{"compound": "Sn3Se4", "space_group": "C2/m", "system": "-3% biaxial strain in the (001) plane", "method": "DFT-r2SCAN", "density of states within about 0.2 eV of the Fermi energy [states/eV per atom]": 0.345, "E_strained − E_unstrained [meV per atom]": 10.50, "mean biaxial stress (tension positive) [GPa]": -1.880}
{"compound": "Pd", "method": "vdW-DF-cx", "density of states within about 0.2 eV of the Fermi energy [states/eV per atom]": 2.211, "mean Fermi speed [10⁵ m/s]": 2.974, "arithmetic mean of the Voigt and Reuss shear moduli [GPa]": 51.78, "Young's modulus E in the Hill approximation [GPa]": 143.1, "C11 [GPa]": 241.1, "C12 [GPa]": 181.5, "expt.": "shear modulus 43 GPa (polycrystal, coarse-grained, fully dense), Young's modulus 117 GPa (cold worked), C11 227 GPa (fcc, 300 K), C12 177.1 GPa (single crystal, 293 K, ultrasonic)"}
{"compound": "Sc3PtCu2", "space_group": "P4/mmm", "method": "DFT-r2SCAN", "density of states within about 0.2 eV of the Fermi energy [states/eV per atom]": 0.660, "arithmetic mean of the Voigt and Reuss shear moduli [GPa]": 48.24, "Young's modulus E in the Hill approximation [GPa]": 126.3, "C11 [GPa]": 171.9, "C12 [GPa]": 81.45, "C13 [GPa]": 81.27}
{"compound": "W2V5Ti", "space_group": "I4/mmm, #139", "method": "optB88-vdW", "density of states within about 0.2 eV of the Fermi energy [states/eV per atom]": 1.575}
{"compound": "Ti4Zr2GeAs2", "space_group": "Amm2, #38", "system": "+1% (001) biaxial strain", "method": "WC", "density of states within about 0.2 eV of the Fermi energy [states/eV per atom]": 0.512}
{"compound": "InPdZrMg", "space_group": "F-43m, #216", "method": "DFT-r2SCAN", "density of states within about 0.2 eV of the Fermi energy [states/eV per atom]": 0.415, "mean Fermi speed [10⁵ m/s]": 5.562, "arithmetic mean of the Voigt and Reuss shear moduli [GPa]": 26.74, "Young's modulus E in the Hill approximation [GPa]": 73.85, "C11 [GPa]": 116.3, "C12 [GPa]": 96.99}
{"compound": "orthorhombic SnTi3", "method": "OFR2", "density of states within about 0.2 eV of the Fermi energy [states/eV per atom]": 0.959}
{"compound": "In2CoIr", "space_group": "P4/mmm, #123", "method": "r²SCAN+SOC", "density of states within about 0.2 eV of the Fermi energy [states/eV per atom]": 0.353, "highest spin moment of any atom [μ_B]": 1.180, "magnitude of the largest atomic orbital magnetic moment [μ_B]": 0.043}